Computed values

Formula, Symmetry, Theory, Computed band gap [eV]
V3O5F, P-1, r²SCAN+U, 0.12
Cs(NH3)NH2, Pnma, GW (G0W0@r²SCAN), 5.27